First-principles data

Sc2InYN4 (Cm, #8)
functional: PET-OMat-S (machine-learned potential)
formation energy per atom: -1.3 eV per atom

ScIn2AlN4 (Cmmm, #65)
functional: WC
theoretical Eg (direct): 1.011 eV

BeO (F-43m)
functional: DFT (PBEsol)
theoretical band gap: 6.7 eV
experiment: BeO (wurtzite, P63mc): band gap = 10.5 eV (approximate value)

RbLi2ScSb2 (P-3m1)
functional: DFT (LDA)
bulk elastic modulus: 36 GPa